Calculated properties

* amorphous Si3N4 surface terminated with 4.3 NH2 and 4.3 NH per nm², etch step (*N)3Si(NH2) + H2O(g) → (*N)3Si(OH) + NH3(g) (H2O replacing NH2), reaction site: Si, initial bonds to N: 1.72, 1.75, 1.77 and 1.77 Å, bond broken: 1.72 Å, cell area: 1.16 nm²: rev-vdW-DF2//r2SCAN+rVV10 (remark: not checked against measurements; one patch of a glass that a learned potential made; one site of one small amorphous model; the surface is metastable, as it has a lower form) E_ads of the reactant (negative if bound) -0.69 eV
* nickel monoaluminide (space group Pm-3m), N at a vacancy trap on the Al sublattice: r2SCAN+rVV10 on rescaled r2SCAN geometries (remark: not checked against measurements; the lone vacancy reconstructs, with one Ni atom moved from its own site to a site of Al) base-10 logarithm of the number of vacancies per host atom needed to bind half of the nitrogen atoms at 100 °C -16.3, base-10 logarithm of the number of vacancies per host atom needed to bind half of the nitrogen atoms at 400 °C -9.1, base-10 logarithm of the number of vacancies per host atom needed to bind half of the nitrogen atoms at 800 °C -5.7
* clean m-HfO2(-111), surface Hf atom (bonded to 6 O, and to S of the adsorbate; 1.3 Å below the adsorbate-free surface's top heavy atom) beside reacted EtSH (split into C2H5S (on Hf) and H (on O)), surface concentration Γ = 0.76 nm⁻²: r2SCAN on r2SCAN+rVV10 geometries (remark: other products may be lower) atoms-in-molecules (AIM) charge on Hf in the ground state 2.58 e, Bader charge on Hf in the core-hole state, including the charge of the hole 2.65 e
* organosilicate glass (SiCOH) with one methyl group to each Si (modelled as Si22C22O33H66), reaction Si-O + HCl → Si-Cl + H-O of one molecule with one Si-O bond, lowest found in a search over such bonds: PBE0-D3(BJ) on r2SCAN+rVV10 geometries (remark: barely checked against measurements; the glass is a bond-switching model; probably about 0.2 eV too low, to judge by coupled cluster on molecules) energy of the activated complex relative to the free gas and the bare glass 0.81 eV
* F atom loss from gaseous (CF3CO)2O to form CF3C(O)OC(O)CF2, parent molecule: trifluoroacetic anhydride: PBE0-D3(BJ)//ωB97X-D3(BJ) (remark: not checked against measurements) BDE at 0 K 4.66 eV
* BN (space group F-43m), O on N's site, in its lowest form at each charge: r2SCAN meta-GGA (remark: not checked against measurements) V_rel (q = -1, EF = VBM) 4.7 Å^3, ΔV_rel (q = -1, EF = EC) 4.1 Å^3, biaxial strain coefficient of the defect formation energy ((001) plane, tensile positive), lowest value over all orientations, charge state -1, Fermi energy at the valence-band edge -200 meV/%, largest (most positive) strain derivative of the formation energy among defect orientations, (001) biaxial tension, charge state -1, Fermi level at the valence band maximum -139 meV/%, lowest slope of formation energy vs. tensile strain among defect orientations, uniaxial stress along [110], charge -1, Fermi level at the valence band maximum -137 meV/%, upper limit over orientations of the formation energy vs. tensile strain slope, uniaxial stress along [110], charge -1, Fermi energy at the valence band edge -2 meV/%
* Au2Ni4Si7 (space group C2/m), r2SCAN-relaxed structure, b < c < a: r2SCAN + Boltzmann transport with a constant relaxation time (remark: this method missed its lab check on Hall coefficients for a constant mean free path; so anisotropic that a polycrystal's value can lie far from the mean) ordinary RH at 295 K (low-field limit, directional average, negative if electron-like) 7.76 ×10⁻¹⁰ m³/C
* Rh2Si (space group Pnma): r2SCAN meta-GGA (remark: not checked against measurements) a-axis Drude plasma energy squared 8.76 eV², square of the intraband plasma energy along the b axis 8.26 eV², ħ²ω_p² (Drude, E ∥ c) 12.4 eV²
* NbCl5/hydroxylated α-Al2O3(0001), bridging OH density 15.3 nm⁻², molecularly adsorbed at 0.73 per nm²: r2SCAN+rVV10 (remark: a bond of the surface opens) net QTAIM charge of the adsorbate -0.20 e, adsorption-induced change in vacuum level, ΔE_vac 1.51 eV
* a shorted capacitor of wurtzite AlN (0001) between Ag(110) electrodes, 8 cation planes thick, fcc Ag strained to fit the film, abrupt single-domain model, planes counted from the interface that the polarization points away from: r2SCAN+rVV10 (remark: not checked against measurements; the electrode is strained by up to 7.0%; an electrode reconstructed) mean QTAIM charge of the cations in cation plane 7 2.40 e, mean QTAIM charge of the cations in cation plane 8 2.24 e
* MoO(OH)F2* dissociation into MoOF2* and OH* on Mo(110): rev-vdW-DF2 (remark: the saddle has no imaginary mode on a rigid slab) Mo-O bond length in the transition state (breaking bond) 2.66 Å, Bader charge on the adsorbate in the transition state (net) -1.88 e, ΔZPE‡ (forward) -0.05 eV
* Rh3Se8 (space group R-3), at the r2SCAN equilibrium geometry: r2SCAN with spin–orbit coupling + Boltzmann transport with a constant relaxation time (remark: the same calculation in r2SCAN missed its lab check on Hall coefficients for a constant mean free path; so anisotropic that a polycrystal's value can lie far from the mean) 295 K ordinary Hall coeff. (low field, B along a, − for electrons, + for holes) -4.63 ×10⁻¹⁰ m³/C, low-field ordinary Hall coeff. (295 K, B ∥ c, n-type negative) -12.3 ×10⁻¹⁰ m³/C, ordinary RH at 295 K (low-field limit, directional average, negative if electron-like) -7.19 ×10⁻¹⁰ m³/C